DFT results

[DFT (PBEsol)] monoclinic Pd₄Hf₃Lu (Cm): formation enthalpy = -0.72 eV/atom